GaMn2AgSe4 in Pmn2_1, No. 31 / r²SCAN+rVV10 / enthalpy of formation -0.7 eV/atom